Simulation summary

We ran HSE06 on trigonal Ti$_3$MoAl$_2$ (P$\bar{3}$m1) (+1.5% uniaxial strain parallel to [0001]) (remark: doubtful: the average over energy may be far from the value at the Fermi level itself, and can even change the other way) and found that its density of states within about 0.2 eV of the Fermi level is 0.211 states/eV per atom.
When tetragonal Ti$_4$Mn$_3$Pd (P4/mmm) is calculated with SevenNet-l3i5 (machine-learned potential), the energy of formation is -0.41 eV per atom.